| crystal | theory | remark | result |
|---|---|---|---|
| In on B's site beside an adatom of H in free-standing monolayer h-BN | HSE | depends on the cell's size; not checked against measurements | formation energy when neutral (from solid In, H2 gas and α-B) 5.56 eV |
| N on S's site beside N on S's site in the same plane in free-standing monolayer 2H-MoS2 | HSE | a lower bound, as the guest's own compounds aren't counted; not checked against measurements | neutral-state formation energy, Mo-rich, relative to N2 gas for N 1.47 eV; neutral-state formation energy, S-rich, relative to N2 gas for N 4.39 eV |
| Si interstitial within a freestanding 2H-MoSe2 monolayer | HSE | the same atoms are lower as another defect; not checked against measurements | formation energy when neutral (from diamond-structure Si) 3.02 eV |
| Bi on W's site in free-standing monolayer 2H-WSe2 | HSE | not checked against measurements | formation energy when neutral (from solid Bi and bcc W) 5.46 eV |
| N2 on S's site in free-standing monolayer 2H-WS2 | rev-vdW-DF2 | the same atoms are lower as another defect; not checked against measurements | formation energy for q = 0, chemical potentials from N2 gas and α-S 3.41 eV |
| Sb-for-Sn substitution in a freestanding 1T-phase SnS2 monolayer | HSE | a lower bound, as the guest's own compounds aren't counted; not checked against measurements | neutral-state formation energy at Sn-rich chemical potentials, with solid antimony as the Sb source 1.28 eV; neutral-state formation energy at S-rich chemical potentials, with solid antimony as the Sb source -0.08 eV |
| substitutional Ag on the Pd site in a freestanding pentagonal PdSe2 monolayer | HSE | a hybrid suits the metal reservoir poorly; not checked against measurements | formation energy when neutral (from fcc Ag and fcc Pd) 1.60 eV |
| Au adatom on a freestanding 1T-phase HfS2 monolayer | r2SCAN+rVV10 | depends on the cell's size; not checked against measurements | neutral defect formation energy referenced to fcc Au 2.48 eV |